First-principles data

formula & symmetry & case & method & remark & result \\
\hline
MoSSe & Pnma, no. 62 & free-standing 2D crystal, 1 layer & rVV10 & - & cleavage energy 0.4 J/m² \\
GeSi$_7$ & Pm, no. 6 & P-for-Ge substitution, 1 in 4 & PBEsol & doubtful: it includes the strain energy of another functional's geometry & substitution energy 0.2 eV \\
Fe$_2$Co$_3$Ni$_3$ & Pmmm, no. 47 & - & PBEsol & - & density of states within about 0.4 eV of the Fermi level 0.909 states/eV per atom; spin polarisation near the Fermi level -52.29 %; largest spin moment on one atom 2.707 μB \\
Mg$_2$AlNbO$_6$ & R3, no. 146 & - & SevenNet-0 (machine-learned potential) & - & formation energy -2.8 eV per atom \\
KNa$_4$CuSb$_2$ & R$\bar{3}$m, no. 166 & - & PBEsol & - & density 3.259 g/cm³; mean distance to the nearest neighbour 2.945 Å; lattice constant a 5.339 Å; lattice constant c 27.13 Å; mean distance from K to its 7 nearest neighbours 3.500 Å; mean distance from Na to its 7 nearest neighbours 3.349 Å \\
MnSe (manganese monoselenide) & P$\bar{3}$m1, no. 164 & neutral O in an interstitial position, 36-atom cell & PBEsol & doubtful: the moment doesn't fit the electron count, so bands are partly filled on this k-mesh & net spin moment of the cell 0.664 μB; largest spin moment on one atom 3.916 μB \\
Cd$_6$SSe$_5$ & Cm, no. 8 & - & PBE & - & lattice constant a 16.10 Å; lattice constant b 4.355 Å; lattice constant c 10.37 Å \\
In$_3$P$_2$Sb & P3m1, no. 156 & Te-for-P substitution (site 1 of 2), 1 in 8 & MACE-MPA-0+D3(BJ) (machine-learned potential) & - & substitution energy 0.1 eV \\
Ni$_2$AsSb & P$\bar{6}$m2, no. 187 & neutral missing Ni atom, 32-atom cell, from the pure elements & PBE & - & formation energy 0.6 eV \\
B$_4$N$_3$P(010) & Cm, no. 8 & 5.5 Å film & HSE06@PBE & doubtful: the cells may differ in a second way, such as a distortion that only some of them made, so their differences needn't come from the stated change & ionization potential 6.4 eV \\
KNaSe(110) & F$\bar{4}$3m, no. 216 & 12.9 Å film & PBE+D3(BJ) & doubtful: it includes the strain energy of another functional's geometry & surface energy 0.4 J/m² \\
HfGeTe$_4$(110) & Cmc2$_1$, no. 36 & 7.7 Å film & PBE & - & mean distance to the nearest neighbour 2.730 Å; distance between the film's outermost nuclei 7.629 Å; shortest distance between two atoms 2.580 Å \\
MoW3S8 & Imm2 & - & PBE+D3(BJ) & - & lattice constant a 3.153 Å; lattice constant b 24.25 Å; lattice constant c 5.462 Å \\
MnFe & Pm-3m & (110) surface, 5.9 Å film & PBEsol & - & net magnetic moment 1.7 μB per atom \\
In3GaP4 & P3m1 & neutral P vacancy (site 3 of 8), 48-atom cell, from the pure elements & SCAN & doubtful: it includes the strain energy of another functional's geometry & formation energy 3.5 eV \\
zincblende gallium monophosphide & F$\bar{4}$3m, no. 216 & neutral Ga antisite on the P site, 32-atom cell & PBEsol & - & mean outward shift of the defect site's first shell of neighbours 0.063 Å; largest shift of a host atom 0.063 Å \\